Computed values

* Si diffusion along the Σ11 (332)[1-10] symmetric tilt grain boundary in bcc Mo: RPBE (remark: the same calculation in r2SCAN missed its lab check) E_m of the substitutional Si–Mo vacancy pair along [1-10] 1.84 eV, E_m of the substitutional Si–Mo vacancy pair along [11-3] 1.62 eV, migration activation energy E_m of interstitial(cy) Si parallel to [1-10] 2.29 eV, migration activation energy E_m of interstitial(cy) Si parallel to [11-3] 1.80 eV